tetragonal LuNi4P2 (P4_2/mnm)
functional: r²SCAN
density of states within about 0.4 eV of the Fermi energy: 0.648 states/eV per atom

orthorhombic ordered Mg0.25Cd0.5Zn0.25O (Amm2)
functional: MACE-MPA-0 (machine-learned potential)
incompressibility: 96 GPa

trigonal TiNb2MoN4 (P3m1), neutral niobium-on-molybdenum antisite (Nb(Mo)), 32-atom cell
functional: r²SCAN
average outward breathing displacement of the defect's nearest neighbours: 0.007 Å
displacement d_max of the most displaced host atom: 0.018 Å

trigonal ordered SnS1.5Te0.5 (P3m1), neutral sulfur-site vacancy (V(S)) (site 1 of 3), 24-atom cell, from the pure elements
functional: r²SCAN+rVV10
remark: doubtful: it includes the strain energy of another functional's geometry
formation enthalpy: 2.0 eV

tetragonal TiTaRu2 (P4/mmm), niobium substituting for titanium (Nb(Ti)), 1 in 8
functional: r²SCAN
density of states within about 0.4 eV of the Fermi energy: 0.957 states/eV per atom

rhombohedral CoAuIn4(11-20) slab (R-3m), 4.5 Å film
functional: GGA-PBE
mean nearest-neighbour (NN) spacing: 2.657 Å
z_max − z_min of the slab's atomic positions: 2.456 Å
separation of the closest pair of atoms: 2.577 Å

tetragonal CoNiSi4(110) slab (I4_1/amd), 5.7 Å film
functional: MACE-MPA-0 (machine-learned potential)
E_surf: 1.4 J m-2

Ge2AsP (Cm)
functional: LDA
remark: doubtful: it includes the strain energy of another functional's geometry
E_form: 0.0 eV/atom